Simulation summary

Crystal & Space group & Method & Result \\
\hline
Ni₃Tl₂F₈ & R3̄m & r2SCAN+U & density 5.81 g/cm³; energy above competing phases 45 meV/atom \\
Th3Si2S & Immm & DFT-r2SCAN & density 8.21 g/cm³; energy above competing phases -6 meV/atom; cohesive energy 6.24 eV/atom; states at Fermi level 0.54 per eV per atom \\
AlCdPd₂ & Fm3̄m & DFT-r2SCAN & density 9.36 g/cm³; energy above competing phases 106 meV/atom; cohesive energy 3.83 eV/atom; states at Fermi level 0.34 per eV per atom \\
SrZnO2 & Pnma & DFT-r2SCAN & density 5.59 g/cm³; energy above competing phases -13 meV/atom; cohesive energy 4.56 eV/atom \\
GaZn₃Sr₃ & C2/m & DFT-r2SCAN & density 4.53 g/cm³; energy above competing phases 17 meV/atom; cohesive energy 2.09 eV/atom; states at Fermi level 0.62 per eV per atom \\
Zn₃CuNi₆ & P2₁/m & DFT-r2SCAN & density 9.05 g/cm³; energy above competing phases 42 meV/atom; cohesive energy 3.73 eV/atom; states at Fermi level 0.63 per eV per atom \\
Hf3InN & Pm-3m & r2SCAN+rVV10 & density 12.62 g/cm³; energy above competing phases 165 meV/atom; cohesive energy 6.34 eV/atom; states at Fermi level 0.57 per eV per atom \\
Pt₆MnSb & P4/mmm & DFT-r2SCAN & density 17.71 g/cm³; energy above competing phases 36 meV/atom; cohesive energy 5.34 eV/atom; states at Fermi level 0.48 per eV per atom \\